{"compound": "ordered Ga0.25In0.5Al0.25N", "space_group": "Cmmm", "method": "hybrid DFT (HSE06)", "calculated band-gap energy [eV]": 1.85}
{"compound": "Ba3Mg2ZnCu6", "space_group": "C2/m", "method": "hybrid DFT (HSE06)", "calculated band-gap energy [eV]": 0.00}
{"compound": "ordered InP0.8As0.2", "space_group": "I-4m2", "method": "mTASK", "calculated band-gap energy [eV]": 1.56}
{"compound": "MgGe4O9", "space_group": "C2", "method": "HISS", "calculated band-gap energy [eV]": 6.04}
{"compound": "Ca2PbTe3", "space_group": "P-3m1", "method": "hybrid DFT (HSE06)", "calculated band-gap energy [eV]": 2.22}
{"compound": "LuSc3B8", "space_group": "P6/mmm", "method": "HISS", "calculated band-gap energy [eV]": 0.00}
{"compound": "Ca4PbTe5", "space_group": "I4/mmm", "system": "at 2 GPa", "method": "hybrid DFT (HSE06)", "calculated band-gap energy [eV]": 1.66}
{"compound": "TiIr2Ga", "space_group": "P4/mmm", "method": "WC", "calculated band-gap energy [eV]": 0.00}